We ran DFT (r2SCAN) on Sr2Pt4SnGeSi2 (P-4m2) and found that its average volume per atom is 19.8 Å³ per atom. When MnCo2Al4 (R-3m) is calculated with DFT-LDA, the magnetic moment is 0.43 μ_B/atom. We ran DFT-LDA on ScTiPbN (P-3m1) and found that its calculated electronic band gap is 0.00 eV. We ran PBEsol+SOC on UIrAl (P-62m) and found that its calculated electronic band gap is 0.00 eV. When Ga4Al3P6As (R3m) (+1% biaxial strain in the (10-10) plane) is calculated with DFT (PBEsol), the average volume per atom is 20.9 Å³ per atom. We ran DFT (r2SCAN) on WLi6 (Fm-3m) (remark: doubtful: a missing or small moment may come from starting with too little spin, or none) and found that its ΔEf is 0.84 eV/atom. We ran DFT-LDA on HgZn4S2Te3 (Cm) (ε_biax = -1.5% in the (001) plane) and found that its calculated electronic band gap is 0.39 eV. We ran hybrid DFT (HSE06) on Na3Ag3As2 (R-3m) and found that its lattice constant a is 5.683 Å, its c-axis lattice parameter is 20.43 Å, its mass density is 4.727 g/cm³, its mean NN distance is 2.780 Å, its min. Na–1NN distance is 2.932 Å and its distance from Na to its farthest first-shell neighbor is 3.833 Å. When Au9Zn2 (C2/m) is calculated with hybrid DFT (HSE06), the DOS within ~0.4 eV of EF is 0.234 states/eV per atom. We ran hybrid DFT (HSE06) on AgNi2AlTe4 (I-42m) (lattice fixed to that of AgZn2AlTe4) and found that its calculated electronic band gap is 0.00 eV. When In2Al4As3Bi3 (P3m1) (lattice fixed to that of In2Al4As3Sb3) is calculated with r2SCANh (remark: doubtful: the k-mesh, or the interpolation on it, may be too coarse), the calculated electronic band gap is 0.26 eV. We ran DFT (PBEsol) on FeGe4S2Te3 (Cm) and found that its DOS within ~0.2 eV of EF is 0.426 states/eV per atom, its DOS spin polarization near EF is -33.19 % and its maximum local spin moment is 2.755 μ_B.